First-principles data

Task: estimate the r2SCAN meta-GGA result for Cl₃Tl in Fddd, No. 70 (temperature: 300).
Answer: maximum directional lattice thermal conductivity at 300 K from the Boltzmann transport equation with r2SCAN 0.88 W m⁻¹ K⁻¹, isotopically pure average lattice thermal conductivity at 300 K (r2SCAN, BTE) 0.69 W m⁻¹ K⁻¹, 4ph scattering rate Γ_4ph normalised by the total rate for heat-carrying modes at 300 K (BTE with r2SCAN force constants) 23.7 %, phonon mean free path at which the normalized cumulative κL reaches 0.5 (BTE with r2SCAN, T = 300 K) 12.4 nm, r2SCAN-BTE κl ∥ a at 300 K 0.46 W m⁻¹ K⁻¹ and κL along b at 300 K (r2SCAN, phonon BTE) 0.72 W m⁻¹ K⁻¹

Task: estimate the r2SCAN meta-GGA result for KSbSn in P6₃mc, No. 186 (temperature: 300).
Answer: maximum directional lattice thermal conductivity at 300 K from the Boltzmann transport equation with r2SCAN 2.68 W m⁻¹ K⁻¹, isotopically pure average lattice thermal conductivity at 300 K (r2SCAN, BTE) 2.26 W m⁻¹ K⁻¹, 4ph scattering rate Γ_4ph normalised by the total rate for heat-carrying modes at 300 K (BTE with r2SCAN force constants) 17.0 %, phonon mean free path at which the normalized cumulative κL reaches 0.5 (BTE with r2SCAN, T = 300 K) 33.6 nm, r2SCAN-BTE κl ∥ a at 300 K 2.68 W m⁻¹ K⁻¹ and κL along b at 300 K (r2SCAN, phonon BTE) 2.68 W m⁻¹ K⁻¹

Q: What does r2SCAN meta-GGA give for As₄K₆Mg₃S₁₃ in R3c, No. 161 (temperature: 300)?
A: The maximum directional lattice thermal conductivity at 300 K from the Boltzmann transport equation with r2SCAN is 0.49 W m⁻¹ K⁻¹, the isotopically pure average lattice thermal conductivity at 300 K (r2SCAN, BTE) is 0.45 W m⁻¹ K⁻¹, the 4ph scattering rate Γ_4ph normalised by the total rate for heat-carrying modes at 300 K (BTE with r2SCAN force constants) is 16.9 %, the phonon mean free path at which the normalized cumulative κL reaches 0.5 (BTE with r2SCAN, T = 300 K) is 20.4 nm, the r2SCAN-BTE κl ∥ a at 300 K is 0.43 W m⁻¹ K⁻¹ and the κL along b at 300 K (r2SCAN, phonon BTE) is 0.43 W m⁻¹ K⁻¹.

Task: estimate the r2SCAN meta-GGA result for BiNaSeTe in R3m, No. 160 (temperature: 300).
Answer: maximum directional lattice thermal conductivity at 300 K from the Boltzmann transport equation with r2SCAN 1.21 W m⁻¹ K⁻¹, isotopically pure average lattice thermal conductivity at 300 K (r2SCAN, BTE) 1.01 W m⁻¹ K⁻¹, 4ph scattering rate Γ_4ph normalised by the total rate for heat-carrying modes at 300 K (BTE with r2SCAN force constants) 12.3 %, phonon mean free path at which the normalized cumulative κL reaches 0.5 (BTE with r2SCAN, T = 300 K) 7.6 nm, r2SCAN-BTE κl ∥ a at 300 K 1.21 W m⁻¹ K⁻¹ and κL along b at 300 K (r2SCAN, phonon BTE) 1.21 W m⁻¹ K⁻¹

Q: What does r2SCAN+rVV10 give for stannite Cu2CdSnS4 in I-42m (temperature: 300)?
A: The maximum directional lattice thermal conductivity at 300 K from the Boltzmann transport equation with r2SCAN is 7.14 W m⁻¹ K⁻¹, the isotopically pure average lattice thermal conductivity at 300 K (r2SCAN, BTE) is 6.71 W m⁻¹ K⁻¹, the four-phonon contribution to the total scattering rate of heat-carrying phonons at 300 K (dispersion-corrected r2SCAN) is 26 %, the phonon mean free path at which the normalized cumulative κL reaches 0.5 (BTE with r2SCAN, T = 300 K) is 124.1 nm, the r2SCAN-BTE κl ∥ a at 300 K is 7.14 W m⁻¹ K⁻¹ and the κL along b at 300 K (r2SCAN, phonon BTE) is 7.14 W m⁻¹ K⁻¹.

Q: What does r2SCAN+rVV10 give for AlPSi in Pmn2₁, No. 31?
A: The maximum directional lattice thermal conductivity at 300 K from the Boltzmann transport equation with r2SCAN is 86.64 W m⁻¹ K⁻¹.

Q: What does r2SCAN meta-GGA give for monoclinic As₂Zn (temperature: 300)?
A: The maximum directional lattice thermal conductivity at 300 K from the Boltzmann transport equation with r2SCAN is 12.39 W m⁻¹ K⁻¹, the isotopically pure average lattice thermal conductivity at 300 K (r2SCAN, BTE) is 10.51 W m⁻¹ K⁻¹, the 4ph scattering rate Γ_4ph normalised by the total rate for heat-carrying modes at 300 K (BTE with r2SCAN force constants) is 7.3 %, the phonon mean free path at which the normalized cumulative κL reaches 0.5 (BTE with r2SCAN, T = 300 K) is 198.3 nm, the r2SCAN-BTE κl ∥ a at 300 K is 9.68 W m⁻¹ K⁻¹ and the κL along b at 300 K (r2SCAN, phonon BTE) is 9.20 W m⁻¹ K⁻¹.

Task: estimate the r2SCAN meta-GGA result for InO₄Ta in I4₁md, No. 109 (temperature: 300).
Answer: maximum directional lattice thermal conductivity at 300 K from the Boltzmann transport equation with r2SCAN 11.35 W m⁻¹ K⁻¹, isotopically pure average lattice thermal conductivity at 300 K (r2SCAN, BTE) 10.05 W m⁻¹ K⁻¹, 4ph scattering rate Γ_4ph normalised by the total rate for heat-carrying modes at 300 K (BTE with r2SCAN force constants) 6.2 %, phonon mean free path at which the normalized cumulative κL reaches 0.5 (BTE with r2SCAN, T = 300 K) 38.0 nm, r2SCAN-BTE κl ∥ a at 300 K 9.39 W m⁻¹ K⁻¹ and κL along b at 300 K (r2SCAN, phonon BTE) 9.39 W m⁻¹ K⁻¹

Q: What does r2SCAN meta-GGA give for Tl4HgZn5Te8 in C2 (temperature: 300)?
A: The maximum directional lattice thermal conductivity at 300 K from the Boltzmann transport equation with r2SCAN is 0.43 W m⁻¹ K⁻¹, the isotopically pure average lattice thermal conductivity at 300 K (r2SCAN, BTE) is 0.36 W m⁻¹ K⁻¹, the 4ph scattering rate Γ_4ph normalised by the total rate for heat-carrying modes at 300 K (BTE with r2SCAN force constants) is 21.4 %, the phonon mean free path at which the normalized cumulative κL reaches 0.5 (BTE with r2SCAN, T = 300 K) is 29.8 nm, the r2SCAN-BTE κl ∥ a at 300 K is 0.33 W m⁻¹ K⁻¹ and the κL along b at 300 K (r2SCAN, phonon BTE) is 0.32 W m⁻¹ K⁻¹.

Q: What does r2SCAN meta-GGA give for BeGa₂O₄ in P2₁/m, No. 11 (temperature: 300)?
A: The maximum directional lattice thermal conductivity at 300 K from the Boltzmann transport equation with r2SCAN is 35.28 W m⁻¹ K⁻¹, the isotopically pure average lattice thermal conductivity at 300 K (r2SCAN, BTE) is 21.71 W m⁻¹ K⁻¹, the 4ph scattering rate Γ_4ph normalised by the total rate for heat-carrying modes at 300 K (BTE with r2SCAN force constants) is 7.6 %, the phonon mean free path at which the normalized cumulative κL reaches 0.5 (BTE with r2SCAN, T = 300 K) is 40.7 nm, the r2SCAN-BTE κl ∥ a at 300 K is 15.28 W m⁻¹ K⁻¹ and the κL along b at 300 K (r2SCAN, phonon BTE) is 35.28 W m⁻¹ K⁻¹.

Task: estimate the r2SCAN meta-GGA result for CuO₄ScZn₂ in P-3m1, No. 164 (temperature: 300).
Answer: maximum directional lattice thermal conductivity at 300 K from the Boltzmann transport equation with r2SCAN 19.79 W m⁻¹ K⁻¹, isotopically pure average lattice thermal conductivity at 300 K (r2SCAN, BTE) 18.33 W m⁻¹ K⁻¹, 4ph scattering rate Γ_4ph normalised by the total rate for heat-carrying modes at 300 K (BTE with r2SCAN force constants) 8.8 %, phonon mean free path at which the normalized cumulative κL reaches 0.5 (BTE with r2SCAN, T = 300 K) 54.3 nm, r2SCAN-BTE κl ∥ a at 300 K 19.79 W m⁻¹ K⁻¹ and κL along b at 300 K (r2SCAN, phonon BTE) 19.79 W m⁻¹ K⁻¹

Task: estimate the r2SCAN meta-GGA result for Be₄SeTe₄Zn in R3m, No. 160 (temperature: 300).
Answer: maximum directional lattice thermal conductivity at 300 K from the Boltzmann transport equation with r2SCAN 33.07 W m⁻¹ K⁻¹, isotopically pure average lattice thermal conductivity at 300 K (r2SCAN, BTE) 34.00 W m⁻¹ K⁻¹, 4ph scattering rate Γ_4ph normalised by the total rate for heat-carrying modes at 300 K (BTE with r2SCAN force constants) 9.0 %, phonon mean free path at which the normalized cumulative κL reaches 0.5 (BTE with r2SCAN, T = 300 K) 114.8 nm, r2SCAN-BTE κl ∥ a at 300 K 33.07 W m⁻¹ K⁻¹ and κL along b at 300 K (r2SCAN, phonon BTE) 33.07 W m⁻¹ K⁻¹

Task: estimate the r2SCAN meta-GGA result for ordered CaTa₀.₅Nb₀.₅O₂F in Pbcm, No. 57.
Answer: maximum directional lattice thermal conductivity at 300 K from the Boltzmann transport equation with r2SCAN 18.86 W m⁻¹ K⁻¹

Task: estimate the r2SCAN meta-GGA result for chalcopyrite BCuS₂ (temperature: 300).
Answer: maximum directional lattice thermal conductivity at 300 K from the Boltzmann transport equation with r2SCAN 12.95 W m⁻¹ K⁻¹, isotopically pure average lattice thermal conductivity at 300 K (r2SCAN, BTE) 11.87 W m⁻¹ K⁻¹, 4ph scattering rate Γ_4ph normalised by the total rate for heat-carrying modes at 300 K (BTE with r2SCAN force constants) 7.2 %, phonon mean free path at which the normalized cumulative κL reaches 0.5 (BTE with r2SCAN, T = 300 K) 224.3 nm, r2SCAN-BTE κl ∥ a at 300 K 11.08 W m⁻¹ K⁻¹ and κL along b at 300 K (r2SCAN, phonon BTE) 11.08 W m⁻¹ K⁻¹

Task: estimate the r2SCAN meta-GGA result for MnO₅Y₂ in C2/m, No. 12 (temperature: 300) (remark: without scattering by spins).
Answer: maximum directional lattice thermal conductivity at 300 K from the Boltzmann transport equation with r2SCAN 18.65 W m⁻¹ K⁻¹, isotopically pure average lattice thermal conductivity at 300 K (r2SCAN, BTE) 16.30 W m⁻¹ K⁻¹, r2SCAN-BTE κl ∥ a at 300 K 13.22 W m⁻¹ K⁻¹, κL along b at 300 K (r2SCAN, phonon BTE) 18.65 W m⁻¹ K⁻¹ and r2SCAN BTE lattice thermal conductivity along c at 300 K 17.35 W m⁻¹ K⁻¹

Q: What does r2SCAN meta-GGA give for Hf₂O₆Zr in Imma, No. 74 (temperature: 300)?
A: The maximum directional lattice thermal conductivity at 300 K from the Boltzmann transport equation with r2SCAN is 15.49 W m⁻¹ K⁻¹, the isotopically pure average lattice thermal conductivity at 300 K (r2SCAN, BTE) is 12.06 W m⁻¹ K⁻¹, the 4ph scattering rate Γ_4ph normalised by the total rate for heat-carrying modes at 300 K (BTE with r2SCAN force constants) is 7.9 %, the phonon mean free path at which the normalized cumulative κL reaches 0.5 (BTE with r2SCAN, T = 300 K) is 36.0 nm, the r2SCAN-BTE κl ∥ a at 300 K is 14.95 W m⁻¹ K⁻¹ and the κL along b at 300 K (r2SCAN, phonon BTE) is 15.49 W m⁻¹ K⁻¹.